Computed values

We ran DFT (r2SCAN) on the (10-10) surface of D019 Fe3Sn [P63/mmc] and found that its r2SCAN-calculated hydrogen adsorption energy ΔE_H is -0.619 eV.

We ran DFT (r2SCAN) on the (10-13) surface of Mn2Fe3Al4 [P-3m1] and found that its r2SCAN-calculated hydrogen adsorption energy ΔE_H is -0.452 eV.

When Th3P4-type Nd3Te4(211) is calculated with DFT (r2SCAN), the r2SCAN-calculated hydrogen adsorption energy ΔE_H is -0.61 eV, the E_ads of CO (r2SCAN) is -2.38 eV and the r2SCAN adsorption energy of H relative to that of CO is 1.77 eV.

When the (001) surface of Zr2Nb2Rh [I4/mmm] is calculated with DFT (r2SCAN), the r2SCAN-calculated hydrogen adsorption energy ΔE_H is -0.66 eV, the E_ads of OH (r2SCAN) is -1.366 eV and the r2SCAN adsorption energy of H relative to that of OH is 0.71 eV.

When cubic Pd20Zn3P6(111) [No. 225] (slab: large) is calculated with DFT (r2SCAN), the r2SCAN-calculated hydrogen adsorption energy ΔE_H is -0.36 eV, the r2SCAN-calculated sulfur adsorption energy ΔE_S is -1.593 eV and the r2SCAN adsorption energy of H relative to that of S is 1.24 eV.

When the (100) surface of Ta5GaSn2 [I4/mcm] is calculated with DFT (r2SCAN), the r2SCAN-calculated hydrogen adsorption energy ΔE_H is -1.334 eV.

When eta-Hf3N2(01-15) is calculated with DFT (r2SCAN), the r2SCAN-calculated hydrogen adsorption energy ΔE_H is -1.48 eV.

We ran DFT (r2SCAN) on rhombohedral Ba2Pd7(0001) [No. 166] and found that its r2SCAN-calculated hydrogen adsorption energy ΔE_H is -0.83 eV, its r2SCAN-calculated oxygen adsorption energy ΔE_O is 0.33 eV and its r2SCAN adsorption energy of H relative to that of O is -1.17 eV.

When tetragonal ThPd2Ge2(103) [No. 139] is calculated with DFT (r2SCAN), the r2SCAN-calculated hydrogen adsorption energy ΔE_H is -0.05 eV, the E_ads of CO (r2SCAN) is -0.989 eV and the r2SCAN adsorption energy of H relative to that of CO is 0.94 eV.

We ran DFT (r2SCAN) on cubic titanium carbide(100) and found that its r2SCAN-calculated hydrogen adsorption energy ΔE_H is -0.524 eV.

When hexagonal La2Co2Te(0001) [No. 194] is calculated with DFT (r2SCAN), the r2SCAN-calculated hydrogen adsorption energy ΔE_H is -0.63 eV, the E_ads of CH3 (r2SCAN) is 0.12 eV and the r2SCAN adsorption energy of H relative to that of CH3 is -0.75 eV.

We ran DFT (r2SCAN) on 6H-Ba3FeRu2O9(10-10) and found that its r2SCAN-calculated hydrogen adsorption energy ΔE_H is -0.874 eV.

When tetragonal Nb5S2(001) [No. 139] is calculated with DFT (r2SCAN), the r2SCAN-calculated hydrogen adsorption energy ΔE_H is 0.43 eV.

We ran DFT (r2SCAN) on orthorhombic Pd3Cu13(111) [No. 38] and found that its r2SCAN-calculated hydrogen adsorption energy ΔE_H is -0.44 eV, its E_ads of OOH (r2SCAN) is 3.16 eV and its r2SCAN adsorption energy of H relative to that of OOH is -3.60 eV.

When orthorhombic HfRuSi [No. 46] is calculated with DFT (r2SCAN), the r2SCAN-calculated hydrogen adsorption energy ΔE_H is -1.116 eV.

We ran DFT (r2SCAN) on the (010) surface of Zr2NbC2 [C2/m] and found that its r2SCAN-calculated hydrogen adsorption energy ΔE_H is -1.11 eV, its E_ads of OH (r2SCAN) is -2.575 eV and its r2SCAN adsorption energy of H relative to that of OH is 1.47 eV.

We ran DFT (r2SCAN) on the (150) surface of Zr2ZnN [Cmcm] and found that its r2SCAN-calculated hydrogen adsorption energy ΔE_H is -0.82 eV.

We ran DFT (r2SCAN) on orthorhombic Tm5URu6(001) [No. 71] and found that its r2SCAN-calculated hydrogen adsorption energy ΔE_H is -1.05 eV, its E_ads of CO (r2SCAN) is -2.615 eV and its r2SCAN adsorption energy of H relative to that of CO is 1.57 eV.

We ran DFT (r2SCAN) on the (111) facet of cubic IrO2 (iridium oxide) [No. 205] and found that its r2SCAN-calculated hydrogen adsorption energy ΔE_H is -1.07 eV, its E_ads of CH3 (r2SCAN) is 0.08 eV and its r2SCAN adsorption energy of H relative to that of CH3 is -1.15 eV.

We ran DFT (r2SCAN) on orthorhombic Ag2SiTe3(010) [No. 44] and found that its r2SCAN-calculated hydrogen adsorption energy ΔE_H is 0.53 eV, its E_ads of CH3 (r2SCAN) is 1.20 eV and its r2SCAN adsorption energy of H relative to that of CH3 is -0.67 eV.

When orthorhombic CaRuO4(010) [No. 60] is calculated with DFT (r2SCAN), the r2SCAN-calculated hydrogen adsorption energy ΔE_H is -0.55 eV.

When the (201) surface of Th2Pt2Au [P4/mbm] (slab: large) is calculated with DFT (r2SCAN), the r2SCAN-calculated hydrogen adsorption energy ΔE_H is -0.49 eV, the E_ads of CO (r2SCAN) is -1.28 eV and the r2SCAN adsorption energy of H relative to that of CO is 0.79 eV.

We ran DFT (r2SCAN) on the (110) surface of Co2NbGa [Fm-3m] and found that its r2SCAN-calculated hydrogen adsorption energy ΔE_H is -1.02 eV, its E_ads of OH (r2SCAN) is -1.733 eV and its r2SCAN adsorption energy of H relative to that of OH is 0.71 eV.

We ran DFT (r2SCAN) on orthorhombic YNiGa(101) [No. 62] and found that its r2SCAN-calculated hydrogen adsorption energy ΔE_H is -0.92 eV, its r2SCAN-calculated nitrogen adsorption energy ΔE_N is -1.57 eV and its r2SCAN adsorption energy of H relative to that of N is 0.65 eV.